[PBEsol] Mn1 Rh2 Sc1 in P4/mmm, #123: magnetocrystalline anisotropy energy density (positive for an easy axis) = -0.771 MJ/m³, orbital moment of the most magnetic element = 0.020 μ_B, ν_H = 0.303, polycrystalline P-wave velocity = 5.687 km/s, transverse acoustic velocity v_T in polycrystalline form = 3.021 km/s, Θ_D (elastic) = 410.2 K